Simulation summary

crystal	symmetry	functional	result	expt.
NbKOI4	C2	r²SCAN+rVV10	calculated band gap 0.91 eV	-
Rb3ScV2O8	P-3m1	r²SCAN+rVV10	calculated band gap 3.54 eV	-
YScO3	R3c	DFT-r2SCAN	density 4.71 g/cm³; energy above competing phases 36 meV/atom; cohesive energy 7.17 eV/atom	YScO3 (perovskite, Pnma): density 4.931 g/cm³ (from unit-cell volume)
Aurivillius-phase Ti3Bi2La2O12	-	DFT-r2SCAN	volume 12.7 Å³/atom	-